First-principles data

HSE06 run on half-Heusler TiPtGe, Ru_Ti defect, 1 in 8 finished: theoretical largest energy gap near the Fermi level = 0.693 eV, theoretical energy separation between the highest filled and lowest empty states = 0.000 eV, net spin magnetic moment per cell = 4 Bohr magnetons, highest spin moment of any atom = 2.551 Bohr magnetons